## Sr2Ni3 (space group Cmce), (110) surface, 4.5 Å film
DFT-HSE06 results
density of states N(E) averaged over approximately E_F ± 0.4 eV: 0.681 states/eV per atom

## Ge5Si4Sn (space group R3m, no. 160)
TM results
density of states N(E) averaged over approximately E_F ± 0.4 eV: 0.083 states/eV per atom